DFT results

ScTiAu2 in P2/m (superlattice with 2/2 periodicity) was studied in r2SCAN, where its polycrystalline longitudinal sound velocity equals 3.829 km s⁻¹, its polycrystalline shear wave velocity equals 1.580 km s⁻¹ and its Debye temperature (elastic) equals 202.8 K. Within PBEsol, LaCeCu2Si2 in P-6m2 (superlattice with 2/2 periodicity) is found to have a polycrystalline longitudinal sound velocity of 4.837 km s⁻¹, a polycrystalline shear wave velocity of 2.627 km s⁻¹ and a Debye temperature (elastic) of 322.3 K. Within SevenNet-0 (machine-learned potential), LiCo2Si in Fm-3m is found to have a polycrystalline longitudinal sound velocity of 6.421 km s⁻¹, a polycrystalline shear wave velocity of 3.268 km s⁻¹ and a Debye temperature (elastic) of 501.4 K. Within MACE-MPA-0 (machine-learned potential), Cu4InSb in F-43m is found to have a polycrystalline longitudinal sound velocity of 3.744 km s⁻¹, a polycrystalline shear wave velocity of 1.799 km s⁻¹ and a Debye temperature (elastic) of 240.5 K.